compound & case & method & remark & result \\
\hline
OH-terminated amorphous SiO2 (4.1 OH nm⁻²) & band of the Si-O stretch of OH bonded to Si (mixed with the motion of the slab's own bonds; the higher in wavenumber of 2 such; one mode per cell) at the reacting site before the step O-H* + SiPh(OMe)3 → O-SiPh(OMe)2* + MeOH, A_cell = 1.5 nm² & rev-vdW-DF2 & such values missed their lab check in r2SCAN+rVV10; one small patch, and a learned potential made the glass & band position (harmonic approximation) 933 cm-1 \\
dimerized Si(100) slab (2×1 reconstruction, one terminal H per dimer atom) & band of the bend of SiH bonded to three Si (2 modes per cell) at the reacting site before the step Si-H* + BCl3 → Si-BCl2* + HCl, A_cell = 1.2 nm² & PBEsol & - & intensity-weighted harmonic frequency ΣI_iω_i/ΣI_i 582 cm-1 \\